DFT results

Crystal; Space group; Theory; Remark; Lowest zone-centre optic mode frequency (negative when imaginary) [cm-1]
Cd2SnSiP4; I-4; PBEsol; -; 59.58
hafnium niobium vanadium carbide (HfNb2VC4); I4/mmm; MACE-MPA-0 (machine-learned potential); -; 155.7
Mo2Ru4CuAl; R-3m; PBEsol; -; 111.5
Sc3Ru2Cu intermetallic; P4/mmm; PBEsol; -; 95.13
magnesium copper phosphide (MgCu4P2); P4_2/mnm; MACE-MPA-0 (machine-learned potential); -; 53.75
ZrCoGa2 intermetallic; Cmcm; PBEsol; -; 110.6
Ag2CdSiSe2Te2; Fmm2; PBEsol; -; 22.82
TiTaMo4 intermetallic; Cmmm; PET-OMat-S (machine-learned potential); -; 147.4
Cr5Co; Cmmm; PBEsol; doubtful; 166.8
zirconium nitride (Zr3N2); R3m; PET-OMat-S (machine-learned potential); -; 96.10
Mn2Fe4Ni intermetallic; R-3m; MEAM (force field); -; 45.85
yttrium manganese iron silicide (YMnFeSi2); I-4m2; PBEsol; -; 169.7
NiAgBi2 intermetallic; P-3m1; LDA; -; 86.50
La4Pd2Ag5 intermetallic; P2/m; MACE-MPA-0 (machine-learned potential); -; 45.18
GaAlNP; Pmc21; MACE-MPA-0 (machine-learned potential); -; 95.61
AgCu2Al4 intermetallic; I4mm; PBEsol; -; -25.18
Hf2RuAl3 intermetallic; P6_3/mmc; SevenNet-0 (machine-learned potential); -; 42.30
LiNbO3-type MgTiO3; -; rigid-ion Morse (force field); -; 210.5
cobalt nickel arsenide (CoNiAs); F-43m; PBEsol; -; 242.6
Mn2Fe5Co intermetallic; R3m; MEAM (force field); -; 40.61
MgHfAs2; R-3m; PET-OMat-S (machine-learned potential); -; 94.49
Fe2PdNi6 intermetallic; C2/m; EAM (force field); -; 97.56
Y2Co2Zn intermetallic; Immm; PET-OMat-S (machine-learned potential); -; 118.8
hafnium zirconium nitride (HfZrN); P3m1; PET-OMat-S (machine-learned potential); -; 126.2